DFT results

Formula  Symmetry  System  Theory  Result
cubic perovskite PbZrO$_{3}$  -  -  GGA-PBE  electron effective mass m* 0.27 m_e
LaYAl$_{2}$O$_{6}$  No. 121  -3.6% isotropic strain within the (001) plane  GGA-PBEsol  theoretical energy gap 3.18 eV